Calculated properties

1. Be₂Ge₂AsP₃ in #5, As vacancy defect: HSE charge-state transition level (+/0) referenced to the VBM 0.45 eV, charge-state transition level (+/0) under the CBM 1.03 eV, charge-state transition level (0/-) referenced to the VBM 0.90 eV, charge-state transition level (0/-) under the CBM 0.58 eV
2. SrZnNiF₆ (101̄1) in #163, F-terminated, with F and Zn beneath, from the bulk band edges: HSE E_vac − E_CBM 1.79 eV
3. Ca₂ScRuO₆ in #14: r²SCAN atomic volume 11.8 A^3/atom
4. CuGaTeS in Cc, interstitial H: r2SCAN with HSE06 band edges (remark: further charges may be stable) charge-state transition level (+/-) referenced to the VBM 0.87 eV, charge-state transition level (+/-) under the CBM 0.76 eV